DFT results

CaYCuSe<sub>3</sub> (Cmcm, #63)
functional: DFT (PBEsol)
remark: doubtful
static k value: 18